Calculated properties

SnSSe (Se/Sn/S, bottom to top) atop monolayer SnSe$_{2}$, AbC BaC stacking, sites lettered from the bottom, anions in capitals, strained to a common lattice by DFT-LDA (remark: not checked against measurements) → total energy relative to the AbC AcB stacking 9.99 meV per unit cell, interlayer separation measured between the facing planes of atoms 2.785 Å, electrostatic potential step Δφ across the slab (vacuum above minus below) -322.9 mV, wavenumber of the rigid-layer shear mode 20.9 1/cm, ω$_{LBM}$ (rigid layers) 30.9 1/cm